Formula & Case & Functional & Energy difference ΔE with respect to the unstrained lattice [meV per atom] & Uniaxial stress (+ tensile, − compressive) [GPa] \\
\hline
2H-germanium & [11-20] axis strained uniaxially by +3% & PBE & 6.562 & 3.137 \\